## hydroxylated m-HfO2(-111) with 2.3 terminal and 2.3 bridging OH groups per nm², band of the bend of OH bonded to two Hf (the highest in wavenumber of 5 such; one mode per cell) at the reacting site after the step O-H* + HfI4 → O-HfI3* + HI, 1.3 nm² cell
rev-vdW-DF2 results
remark: not checked against measurements; the product may have lower forms
infrared band strength per cell for out-of-plane polarisation: 0.3 km/mol

## gas-phase dissociative electron attachment e⁻ + InMe2(CH2Ph) → InMe(CH2Ph)⁻ + CH3
ωB97M-V//ωB97X-D3(BJ) results
remark: not checked against measurements
reaction threshold energy from thermochemistry at 0 K: 1.08 eV

## H-transfer step from adsorbed CH3C(O)CHCHCHCH to the Rh(111) surface, CH3C(O)CHCHCHCH* → CH2C(O)CHCHCHCH* + H*
optB88-vdW//rev-vdW-DF2 results
remark: not checked against measurements
reaction energy at infinite separation of the adsorbed species: -0.20 eV

## EtSH adsorbed on Si(100)-(2×1), with one Cl on each dimer atom, coverage 0.85 per nm², intact
ωB97M-V//r2SCAN+rVV10 results
remark: not checked against measurements
adsorption energy, defined as E(adsorbate/surface) − E(surface) − E(free adsorbate): -0.28 eV

## gas-phase dissociation Y(SiH3)3⁺ (rearranged) → Y(SiH3)2⁺ + SiH3
ωB97M-V//ωB97X-D3(BJ) results
remark: not checked against measurements; a ground state's spin is unsure
fragmentation energy at 0 K: 2.24 eV

## gas-phase dissociation AlMe(NMe2)2 → AlMe(NMe2) + NMe2
r2SCAN-D4//ωB97X-D3(BJ) results
remark: not checked against measurements
bond dissociation energy (BDE) at 0 K: 3.59 eV

## a-In2O3, 108 O atoms, defect-free, quenched sample 4
r2SCAN results
remark: not checked against measurements; a learned potential made the glass
mean initial-state 1s binding energy of the 32 O atoms bound to 3 In minus that of all O atoms: -0.27 eV
mean initial-state 1s binding energy of the 75 O atoms bound to 4 In minus that of all O atoms: 0.11 eV

## α-cristobalite SiO2(101) with 4.9 single silanols per nm², ordered monolayer of the silanetriol C6H8O3Si (O-H* + R-Si(OH)3 → O-Si(OH)2R* + H2O, R = phenyl), 4.9 molecules per nm², 2 per cell
rev-vdW-DF2 results
remark: this kind of calculation missed its lab check; such tilts were far too large; the silanes aren't cross-linked; includes a rearrangement of the surface
mean θ_tilt (tail axis to surface normal): 15 degrees